Computed values

ordered SrTe₀.₅Se₀.₅S (Pm); rev-vdW-DF2; volume 28.0 Å³/atom